We ran r²SCAN+U on orthorhombic Al2 Co1 O8 Te1 (space group Cmmm, orthorhombic) and found that its mean atomic volume is 9 Å3/atom.
We ran r²SCAN+rVV10 on CsLiBi2Se4 (space group Cmcm) and found that its mean atomic volume is 29 Å3/atom.
We ran r2SCAN meta-GGA on CaMg7Cu5 (space group Imm2) and found that its mean atomic volume is 18 Å3/atom.
When Na2AgCuCl5 (space group Cmc21) is calculated with r²SCAN+U, the mean atomic volume is 23 Å3/atom.
We ran r²SCAN+rVV10 on KNaCa2Br6 (space group R3) and found that its mean atomic volume is 32 Å3/atom.
When Sc4BiAs2 (space group Cmcm) is calculated with r2SCAN meta-GGA, the mean atomic volume is 23 Å3/atom.
We ran r2SCAN meta-GGA on Y2SiSe (space group I41/amd) and found that its mean atomic volume is 25 Å3/atom.
When monoclinic Hf2 Mn1 Rb2 Se6 (space group C2/m, monoclinic) is calculated with r²SCAN+rVV10, the mean atomic volume is 29 Å3/atom.
When monoclinic I4 Mg1 Pb1 (space group C2/m, monoclinic) is calculated with r²SCAN+rVV10, the mean atomic volume is 39 Å3/atom.
We ran r2SCAN meta-GGA on tetragonal Co1 Rh1 Ti2 (space group P4/mmm, tetragonal) and found that its mean atomic volume is 14 Å3/atom.
We ran r2SCAN meta-GGA on tetragonal In2 Ta1 Ti1 (space group P4/mmm, tetragonal) and found that its mean atomic volume is 19 Å3/atom.
When HgNiPuO6 (space group C2/c) is calculated with r²SCAN+U, the mean atomic volume is 14 Å3/atom.